Rb3GaBi2 (Ibam, orthorhombic) by r²SCAN+rVV10 => E(VB) − E(VB−1) 0.01 eV
Ti3Ni2Al3 (P-62m, hexagonal) by DFT-r2SCAN => maximum ρλ over the transport axes 23.1 ×10⁻¹⁶ Ω m²
Cd3Tl2Sb3 (C2/m, monoclinic) by r²SCAN+rVV10 => elastic constant C44 21.5 GPa, elastic constant C55 7.3 GPa, elastic constant C66 19.4 GPa, elastic constant C15 -1.5 GPa, elastic constant C25 3.0 GPa, elastic constant C35 0.1 GPa
AgCd2WO6 (C2/m, monoclinic) by DFT-r2SCAN => magnetic moment 0.0 μB/atom
Y5Ag4Zn (P4/mmm, tetragonal) by DFT-r2SCAN => real relative permittivity (n² − k²) at 633 nm -3.7, imaginary relative permittivity (2nk) at 633 nm 8.7
PbTcO4Br (C2/m, monoclinic) by r²SCAN+rVV10 shifted to the HSE06 gap => n_∞ 2.17, optical permittivity ε_opt 4.72, refractive index at a wavelength of 589 nm 2.31, birefringence Δn at long wavelengths 0.180, double refraction for 589 nm light 0.219, Abbe number 9.3
RbK6NaO (P1, triclinic) by DFT-r2SCAN => maximum ρλ over the transport axes 38.5 ×10⁻¹⁶ Ω m²
ZrPd2Pt (P4/mmm, tetragonal) by DFT-r2SCAN => mean atomic volume 16 Å³/atom
Tl2Cu2PaS4 (C2/m) by DFT-r2SCAN => enthalpy of formation -0.9 eV per atom
Zr3NbZn2 (Cmmm, orthorhombic) by DFT-r2SCAN => real relative permittivity (n² − k²) at 633 nm 3.9, imaginary relative permittivity (2nk) at 633 nm 22
LaSbTe (Pnma, orthorhombic) by r²SCAN+rVV10 shifted to the HSE06 gap => n_∞ 3.96, optical permittivity ε_opt 15.7, refractive index at a wavelength of 589 nm 4.40, birefringence Δn at long wavelengths 0.701, double refraction for 589 nm light 1.132, optical absorption edge at 1 μm⁻¹ (direct transitions only) 0.87 eV
Tc8N (P-3m1, trigonal) by DFT-r2SCAN => mean atomic volume 13 Å³/atom
GdRhTe (F-43m, cubic) by r²SCAN + SOC => spin part of the magnetisation 1.16 T
Nb2Pt9Zn (P4/mmm, tetragonal) by DFT-r2SCAN => modulus of the zinc nuclear quadrupole coupling e²Qq/h 3.40 MHz, highest pure quadrupole resonance frequency of zinc 1.02 MHz
C15H14O7 (P2_1, monoclinic) by r²SCAN+rVV10 shifted to the HSE06 gap => n_∞ 1.66, optical permittivity ε_opt 2.74, refractive index at a wavelength of 589 nm 1.68, birefringence Δn at long wavelengths 0.049, double refraction for 589 nm light 0.057, Abbe number 33
ZrMnIr2 (P4/mmm, tetragonal) by DFT-r2SCAN => modulus of the manganese nuclear quadrupole coupling e²Qq/h 7.74 MHz, highest pure quadrupole resonance frequency of manganese 2.17 MHz